Crystal & Case & Theory & Remark & Mean energy of the lowest minority-spin Re d level in the conduction band above the valence band edge [eV] & Lower band edge of the lowest minority-channel Re d resonance in the conduction band with respect to the VBM [eV] & Upper band edge of the lowest minority-channel Re d state in the conduction band relative to the VBM [eV] & Filling fraction of the lowest-lying minority-spin Re d state in the conduction band [%] & Re-projected weight of the lowest spin-minority Re d state in the conduction band [%] \\
\hline
HfS2 (P-3m1) with Re on 11.1% of the Hf sites (1.7×10²¹ cm⁻³) & bulk layered crystal, periodic array of neutral dopants, at the undoped r2SCAN+rVV10 lattice, no spin-orbit coupling & HSE06 on r2SCAN+rVV10 geometries & not checked against measurements & 2.28 & 2.22 & 2.38 & 0.0 & 54 \\